{"formula": "C11H9N3O", "sg": "P-1, triclinic", "xc": "r2SCAN+rVV10 shifted to the HSE06 gap", "refractive index in the long-wavelength limit": 1.86, "clamped-ion dielectric permittivity ε(∞)": 3.47, "n at 589 nm": 1.94, "long-wavelength birefringence": 0.555, "Δn(589 nm)": 0.655, "Abbe's number": 15}
{"formula": "NaScAt4", "sg": "P2/m, monoclinic", "xc": "r2SCAN+rVV10 shifted to the HSE06 gap", "calculated onset–gap separation (E_onset − E_gap) [eV]": 0.01, "lowest photon energy with direct absorption coefficient α_dir ≥ 10 μm⁻¹ [eV]": 3.07, "direct-transition absorption coefficient α(589 nm) [per μm]": 0.00, "theoretical maximum power conversion efficiency of a 0.5 μm thick solar cell from direct absorption [%]": 16.1}
{"formula": "Sr2Mg5Ga3", "sg": "Cmc21", "xc": "DFT (r2SCAN)", "resistivity × MFP, worst axis [×10⁻¹⁶ Ω m²]": 96.3}
{"formula": "MgGa2Br8", "sg": "C2/m, monoclinic", "xc": "r2SCAN+rVV10 shifted to the HSE06 gap", "lowest photon energy with direct absorption coefficient α_dir ≥ 1 μm⁻¹ [eV]": 4.32, "calculated onset–gap separation (E_onset − E_gap) [eV]": 0.08, "lowest photon energy with direct absorption coefficient α_dir ≥ 10 μm⁻¹ [eV]": 5.17, "direct-transition absorption coefficient α(589 nm) [per μm]": 0.00, "theoretical maximum power conversion efficiency of a 0.5 μm thick solar cell from direct absorption [%]": 0.0}
{"formula": "ScPtCuAu", "sg": "I-4m2, tetragonal", "xc": "DFT (r2SCAN)", "number of 3d electrons per scandium atom in filled states": 1.9, "mean energy of the filled scandium 3d states measured from the Fermi level [eV]": -3.03, "number of 5d electrons per platinum atom in filled states": 9.1, "mean energy of the filled platinum 5d states measured from the Fermi level [eV]": -3.54, "number of 3d electrons per copper atom in filled states": 9.7, "mean energy of the filled copper 3d states measured from the Fermi level [eV]": -2.96}
{"formula": "CsCoHfS3", "sg": "P2_1/m, monoclinic", "xc": "DFT (r2SCAN)", "electron band mass [m0]": 0.72}
{"formula": "La2RhAgBi4", "sg": "P-4m2, tetragonal", "xc": "r2SCAN+rVV10", "Im ε_inter at ħω = 3 eV": 11, "Im ε_inter at ħω = 5 eV": 7.4}
{"formula": "CaPaBr6", "sg": "C2/m, monoclinic", "xc": "hybrid DFT (HSE06)", "calculated energy band gap [eV]": 3.22}